At the LDA level, NaLiTaNbO6 (space group R3) shows a polycrystalline shear wave velocity of 3.607 km/s and a Debye temperature from elastic constants of 537.0 K.
According to PET-OMat-S (machine-learned potential), ZrTiRe4 (space group P6_3mc) has a polycrystalline shear wave velocity of 2.033 km/s and a Debye temperature from elastic constants of 266.1 K.
At the MACE-MPA-0 (machine-learned potential) level, NaGaSiGeO6 (space group C2) shows a polycrystalline shear wave velocity of 3.579 km/s and a Debye temperature from elastic constants of 526.0 K.
According to MACE-MPA-0 (machine-learned potential), AlGa7C2O8 (space group P1) has a polycrystalline shear wave velocity of 3.066 km/s and a Debye temperature from elastic constants of 423.3 K.